Simulation summary

crystal  case  method  remark  C_Q (e²qQ/h) of ¹⁷O [MHz]
amorphous phase of In-Ga-Zn-O with 3:1:2 cation stoichiometry  O atom (bonded to 1 In and 3 Zn; 2.67 Å from the defect) at an O vacancy (charge +2; the missing O was bonded to 2 In and 1 Zn; nearest metals Zn at 2.2 Å, In at 2.3 Å, In at 2.4 Å, Zn at 2.7 Å and In at 3.0 Å)  HSE06 on r2SCAN geometries  such values missed their lab check; a learned potential made the glass; includes a lasting rearrangement of the glass  2.51